Simulation summary

1. chalcopyrite SnMgP2 (110) surface, film 8.4 angstroms in thickness: revTPSS IP 5.5 eV
2. MoSe2, neutral Se antisite on the Mo site in a sheet, supercell of 36 atoms: optB88-vdW IP 5.2 eV
3. sphalerite-type CdSe (110) surface, film 6.6 angstroms in thickness: DFT (LDA) IP 5.7 eV [experiment: CdSe (phase not stated): ionisation energy = 6.62 eV (single crystal, (110) face, 1x1 surface)]
4. Zn2SeTe (11-20) surface [R3m], film 8.3 angstroms in thickness: DFT-r2SCAN IP 5.7 eV
5. CdZn2S3 (100) surface [Cmc21], film 5.9 angstroms in thickness: DFT-r2SCAN IP 6.7 eV
6. TiHf2S6 [C2/m], atomically thin sheet, 1-layer slab: vdW-DF-cx IP 6.3 eV
7. Bi2Te3 [R-3m], atomically thin sheet, 1-layer slab: rev-vdW-DF2 IP 5.5 eV [experiment: Bi2Te3 (R-3m): ionisation energy = 5.3 eV (photoemission threshold)]
8. NbYO4 (010) surface [Imm2], film 9.9 angstroms in thickness: DFT-PBE IP 6.7 eV
9. geikielite (TiMgO3) [R-3], (11-20) facet, film 5.1 angstroms in thickness: DFT-PBE IP 6.8 eV
10. Mo3WSe8, sheet: DFT (LDA) IP 5.5 eV
11. Ba3P4 [Fdd2], (010) surface, 4.6 Å film: PBE+D4 IP 2.6 eV
12. marcasite-type OsP2 (010) surface [Pnnm], film 8.8 angstroms in thickness: DFT-PBE IP 5.2 eV
13. Sn3STe2 (10-10) surface [P-3m1], film 15.0 angstroms in thickness: HSE03 (remark: doubtful: the step to a band edge, which was taken from another method's bands, may not hold here) IP 4.3 eV
14. TaInS2Se2 [Pm], atomically thin sheet, number of layers: 2: PBE+D3(BJ) (remark: doubtful) IP 5.6 eV
15. hexagonal La2O3 [P-3m1], (0001) surface, 6.0 Å film: DFT-PBE IP 5.5 eV
16. Ag2Na3Cl5 (11-20) surface [R-3m], film 6.1 angstroms in thickness: DFT-PBE IP 5.3 eV